HfSiO4 [I41/amd], La on Hf's site, charge 0, spin 1/2, about C1 symmetry | PBEsol on HSE06 geometries (remark: the defect's images may have set the spin's place) | net spin on all the Hf atoms -0.01 electrons | net spin on all the La atoms 0.01 electrons | net spin on all the O atoms 1.01 electrons | net spin on all the Si atoms -0.01 electrons